Calculated properties

HISS predicts that near-interfacial O_i defect in an a-Al2O3/a-InGaZnO4 stack (4.4 Å into the amorphous InGaZnO4 from interface 1, bonded to 2 O at charge +2, bonded to 2 Ga + 1 Zn at charge -2) (remark: one site in one model; a metastable level in HSE06; includes a wider rearrangement of the stack; the defect moves or rebonds away from this site; not converged with the cell's size; the same calculation in HSE06 missed its lab check) has a Fermi level above the amorphous InGaZnO4 VBM at which charge states -1 and -2 have equal formation energy of 1.85 eV.
DFT-r2SCAN gives the oxygen vacancy complexed with NH in the vicinity of the SiO2/InGaZnO4 interface (both amorphous, model 2) (1.3 Å into the amorphous InGaZnO4 from interface 2) (remark: one site in one model; one charge is only metastable; the glass itself may hold the carrier; the passivant doesn't stay bonded at the defect; the defect moves or rebonds away from this site; includes a wider rearrangement of the stack; an unsure charge correction; the same calculation in HSE06 missed its lab check) a Fermi level above the amorphous InGaZnO4 VBM at which charge states +5 and +4 have equal formation energy of 2.38 eV.